With TPSS, we obtain for a (010) slab of orthorhombic GeS2 (germanium disulfide) (Fdd2, No. 43) (15.0-Å-thick slab) a conduction band minimum below the vacuum level of 4.44 eV.

Calculations on a (11-20) slab of rhombohedral Li4SrAs2 (R-3m, No. 166) (4.4-Å-thick slab) with HSE06 hybrid DFT yield a conduction band minimum below the vacuum level of 2.10 eV.

Calculations on a (11-20) slab of trigonal Al2BPAs2 (P3m1, No. 156) (3.7-Å-thick slab) with HISS+SOC yield a conduction band minimum below the vacuum level of 4.18 eV.

With DFT-LDA, we obtain for a sheet of rhombohedral Li2SeI6 (R-3, No. 148) (2L) a conduction band minimum below the vacuum level of 4.76 eV.

With HSE06 hybrid DFT, we obtain for a sheet of Mo2S2SeTe (remark: doubtful) a conduction band minimum below the vacuum level of 3.68 eV.

Calculations on a (10-10) slab of hexagonal Al2O3 (alumina) (P63/mmc, No. 194) (10.5-Å-thick slab) with DFT-LDA yield a conduction band minimum below the vacuum level of 3.75 eV. Experimentally, Al2O3 (phase not stated) has an electron affinity of 1.92 eV.

With GGA-PBEsol, we obtain for a (100) film of CdHgS2 (t_film ≈ 10 Å, surface ∥ parent {110}_cubic, outermost S → Se) a conduction band minimum below the vacuum level of 4.62 eV.

Calculations on a (100) slab of orthorhombic SrO3 (Aea2, No. 41) (11.7-Å-thick slab) with r2SCAN+D3(BJ) yield a conduction band minimum below the vacuum level of 1.44 eV.

With GGA-PBEsol, we obtain for S replacing Se (2-fold site) in a sheet of GaSe2 (1 out of 48) a conduction band minimum below the vacuum level of 3.89 eV.

With r2SCAN+D4, we obtain for a sheet of monoclinic SbSe2 (C2/m, No. 12) (1L) a conduction band minimum below the vacuum level of 3.91 eV.

Calculations on the (100) surface of ScAlO3 perovskite (Pnma) (7.8 Å film) with HSE06 hybrid DFT yield a conduction band minimum below the vacuum level of 2.64 eV.

Calculations on a (100) slab of tetragonal Ba2MgS2I2 (I4/mmm, No. 139) (5.0-Å-thick slab) with r2SCAN meta-GGA yield a conduction band minimum below the vacuum level of 2.28 eV.

Calculations on a sheet of Mo3S2Se4 with GGA-PBEsol (remark: doubtful) yield a conduction band minimum below the vacuum level of 3.66 eV.

Calculations on a neutral Te vacancy (3-fold site) in a sheet of Sb2Te5 (supercell size: 35 atoms) with HISS (remark: doubtful) yield a conduction band minimum below the vacuum level of 4.31 eV.

Calculations on a (11-20) slab of hexagonal LaNiSb (P63/mmc, No. 194) (4.4-Å-thick slab) with GGA-PBEsol yield a conduction band minimum below the vacuum level of 3.64 eV.

With sX-LDA, we obtain for a (100) slab of tetragonal KNaCdSnS4 (I-4, No. 82) (17.4-Å-thick slab) a conduction band minimum below the vacuum level of 4.19 eV.

With r2SCAN meta-GGA, we obtain for a (100) slab of monoclinic InAl4As3Sb2 (C2, No. 5) (18.8-Å-thick slab) (remark: doubtful: this method may have relaxed the cell to another structure than the given one) a conduction band minimum below the vacuum level of 4.53 eV.

Calculations on a (110) slab of cubic AgSnSb (F-43m, No. 216) (7.1-Å-thick slab) with TASK yield a conduction band minimum below the vacuum level of 3.97 eV.

Calculations on a (11-20) slab of rhombohedral Zn5S2SeTe2 (R3m, No. 160) (6.0-Å-thick slab) with DFT-LDA yield a conduction band minimum below the vacuum level of 3.74 eV.

Calculations on a (100) slab of orthorhombic Cs3VO2S2 (Imm2, No. 44) (6.5-Å-thick slab) with HISS yield a conduction band minimum below the vacuum level of 0.87 eV.

With r2SCAN meta-GGA, we obtain for a (010) slab of orthorhombic Ag2TlAsS4 (I222, No. 23) (10.2-Å-thick slab) a conduction band minimum below the vacuum level of 4.14 eV.

Calculations on a (11-20) slab of trigonal KLiHgF6 (P312, No. 149) (8.1-Å-thick slab) with r2SCAN+SOC (remark: doubtful: the cells may differ in a second way, such as a distortion that only some of them made, so their differences needn't come from the stated change) yield a conduction band minimum below the vacuum level of 7.75 eV.

With MS-PBEl, we obtain for a (11-20) slab of WC-type ZrSe (15.9-Å-thick slab) a conduction band minimum below the vacuum level of 3.13 eV.

With HISS, we obtain for the (001) surface of K2NiF4-type Ca2SiO4 (I4/mmm) (17.4 Å film) a conduction band minimum below the vacuum level of 0.63 eV.